{"compound": "non-crystalline InGaZnO4 formed by cooling at 270 kelvin per picosecond", "system": "O atom (bonded to 3 In; 3.74 Å from the defect) at an O vacancy holding one H (charge -1; as H on metal; the missing O was bonded to 2 In and 1 Ga; nearest metals Zn at 1.5 Å, In at 1.9 Å, Zn at 2.1 Å, Zn at 2.6 Å and Ga at 3.0 Å)", "method": "HSE06 on r²SCAN geometries", "remark": "such values missed their lab check; a learned potential made the glass; metals trap two of the electrons, and in HSE06 such forms are almost never as stable as charge +1; includes a lasting rearrangement of the glass", "quadrupole coupling C_Q of ¹⁷O [MHz]": 5.20}
{"compound": "amorphous In-Ga-Zn oxide (In:Ga:Zn = 10:1:1)", "system": "O atom (bonded to 4 In; to 3 In without the defect; 3.06 Å from the defect) at interstitial H (charge -1; as H on metal; nearest metals In at 1.8 Å, In at 2.0 Å, Ga at 3.2 Å, In at 3.3 Å and Zn at 3.5 Å)", "method": "LAK on r²SCAN geometries", "remark": "such values missed their lab check; a learned potential made the glass; usually not the lowest form at this charge", "quadrupole coupling C_Q of ¹⁷O [MHz]": 2.18}
{"compound": "amorphous In-Ga-Zn-O (In:Ga:Zn = 2:1:1)", "system": "O atom (bonded to 2 In, 1 Ga and 1 Zn; 3.27 Å from the defect) at an O vacancy holding two H (charge +2; as one H on metal and a hydroxyl; the missing O was bonded to 1 In, 1 Ga and 1 Zn; nearest metals Ga at 1.8 Å, Zn at 2.1 Å, In at 2.1 Å, Ga at 3.0 Å and Zn at 3.6 Å)", "method": "HSE06 on r²SCAN geometries", "remark": "such values missed their lab check; a learned potential made the glass; includes a lasting rearrangement of the glass", "quadrupole coupling C_Q of ¹⁷O [MHz]": 2.98}
{"compound": "amorphous In-Ga-Zn-O (In:Ga:Zn = 1:1:2)", "system": "O atom (bonded to 1 Ga and 3 Zn; 2.56 Å from the defect) at interstitial H (charge -1; as a hydroxyl; nearest metals Ga at 2.3 Å, Zn at 2.4 Å, Zn at 2.5 Å, Zn at 2.5 Å and In at 3.1 Å)", "method": "r2SCAN", "remark": "such values missed their lab check; a learned potential made the glass; it may ionize in a larger cell; metals trap two of the electrons, and in HSE06 such forms are almost never as stable as charge +1", "quadrupole coupling C_Q of ¹⁷O [MHz]": -1.20, "field-gradient asymmetry η": 0.26}